Task: estimate the rVV10 result for a neutral native O interstitial (O_i) in MoBaSbO6 (P312) (27-site supercell, all Δμ = 0 relative to the elemental phases) (remark: doubtful: it includes the strain energy of another functional's geometry).
Answer: defect formation energy -0.77 eV

Q: What does r²SCAN+D3(BJ) give for a neutral Ca-site vacancy (VCa) in CaH2O2 (P-3m1) (45-site supercell, all Δμ = 0 relative to the elemental phases)?
A: The defect formation energy is 11.30 eV.

Q: What does DFT-LDA give for a neutral Sn-on-S antisite defect (SnS) (next to 1 Nb and 2 Sn) in Nb2HfSnS8 (P2/m) (24-site supercell, all Δμ = 0 relative to the elemental phases) (remark: doubtful: it includes the strain energy of another functional's geometry)?
A: The defect formation energy is 1.02 eV.

Task: estimate the HSE result for a neutral Zn-site vacancy (VZn) (4-fold site) in GaZn3Au4Sr2 (P-4m2) (30-site supercell, all Δμ = 0 relative to the elemental phases) (remark: doubtful: it includes the strain energy of another functional's geometry).
Answer: defect formation energy 0.77 eV